Within r2SCAN, AgPbF4 (space group I4/mcm) is found to have an electron effective mass of 2.90 m_e.
NbSb3(PO4)6 (space group R3) was studied in r2SCAN, where its electron effective mass equals 0.78 m_e.
Within r2SCAN, Li2GeF6 (space group P321) is found to have an electron effective mass of 0.84 m_e.
Within r2SCAN+rVV10, Fr2MnPo2 (space group Ibam) is found to have an electron effective mass of 0.22 m_e.
Within r2SCAN+rVV10, C13H18BrNO2 (space group P-1) is found to have an electron effective mass of 4.80 m_e.
Within r2SCAN+rVV10, C13H9ClN2O4 (space group P-1) is found to have an electron effective mass of 10.00 m_e.
Na3Y3(BO3)4 (space group P63mc) was studied in r2SCAN, where its electron effective mass equals 0.81 m_e.
Within r2SCAN, K2Ca(TeO3)2 (space group R-3m) is found to have an electron effective mass of 2.00 m_e.
Within r2SCAN+U, SrCr2O4 (space group P21/m) is found to have an electron effective mass of 1.10 m_e.
Within r2SCAN, KDyO2 (space group R-3m) is found to have an electron effective mass of 0.67 m_e.
C8H18N4O5 (space group C2) was studied in r2SCAN+rVV10, where its electron effective mass equals 1.90 m_e.
Na3AlBr6 (space group Cmc21) was studied in r2SCAN+rVV10, where its electron effective mass equals 0.40 m_e.
wurtzite-stannite CZGS was studied in r2SCAN, where its electron effective mass equals 0.22 m_e.
Within r2SCAN+rVV10, C15H11FO (space group Cc) is found to have an electron effective mass of 4.60 m_e.
Within r2SCAN+rVV10, Ba2Pa(SH)S4 (space group Cmc21) is found to have an electron effective mass of 10.00 m_e.
CaSeO3·6H2O (space group R3) was studied in r2SCAN+rVV10, where its electron effective mass equals 3.40 m_e.
Na6MoAs4 (space group P63mc) was studied in r2SCAN+rVV10, where its electron effective mass equals 2.10 m_e.
GaAlCrF6 (space group C2) was studied in r2SCAN+U, where its electron effective mass equals 16.00 m_e.
When CoSb3 (Im-3) is measured, the electron mass is 1.65 m_e (single crystal, n-type, approximate, from transport). Within r2SCAN, skutterudite cobalt triantimonide is found to have an electron effective mass of 0.54 m_e.
LiAsSeS (space group Pm) was studied in r2SCAN, where its electron effective mass equals 0.14 m_e.
La2PdO4 (space group P4/ncc) was studied in r2SCAN, where its electron effective mass equals 2.20 m_e.
Within r2SCAN, YB12H12 (space group C2/c) is found to have an electron effective mass of 1.50 m_e.
Within r2SCAN+U, Mg2FeWO6 (space group P1) is found to have an electron effective mass of 3.60 m_e.
GeSi3O8 (space group P3221) was studied in r2SCAN, where its electron effective mass equals 0.56 m_e.